Calculated properties

Ta2NbPO10 [Pmm2] | PET-OMat-S+D3(BJ) (machine-learned potential) (remark: without LO-TO splitting) | highest-frequency Γ mode without LO–TO splitting: 970 cm⁻¹
InGaAlAs3 [P3m1] | PET-OMat-S (machine-learned potential) (remark: without LO-TO splitting) | highest-frequency Γ mode without LO–TO splitting: 345 cm⁻¹
aluminum nitride (AlN), isolated sheet | DFT (PBE) (remark: without LO-TO splitting) | highest-frequency Γ mode without LO–TO splitting: 854 cm⁻¹
NaLiSiH6 [F-43m] | PET-OMAD-S (machine-learned potential) (remark: without LO-TO splitting) | highest-frequency Γ mode without LO–TO splitting: 1865 cm⁻¹
In2SbCl [Pmn2_1] | PET-OMat-S (machine-learned potential) (remark: without LO-TO splitting) | highest-frequency Γ mode without LO–TO splitting: 201 cm⁻¹
Au4OS [P-43m] | MACE-MPA-0 (machine-learned potential) (remark: without LO-TO splitting) | highest-frequency Γ mode without LO–TO splitting: 387 cm⁻¹
TiSiO4 [Cmmm], +1.5% biaxial strain in the (010) plane, other dimensions held | DFT (PBE) (remark: without LO-TO splitting) | highest-frequency Γ mode without LO–TO splitting: 803 cm⁻¹
Zr6BSn2 [P-62m] | PET-OMat-S (machine-learned potential) (remark: without LO-TO splitting) | highest-frequency Γ mode without LO–TO splitting: 462 cm⁻¹